Simulation summary

- rutile germanium dioxide, vacancy–arsenic complex (V_Ge–As_Ge), charge-state-specific ground-state geometry: hybrid DFT (HSE06) (remark: not checked against measurements) (−3/−2) triple acceptor level above the valence band 1.76 eV, pressure derivative of the (-2/-3) level position above the valence-band maximum 9 meV/GPa, ∂(E_CBM − ε(-2/-3))/∂P 43 meV/GPa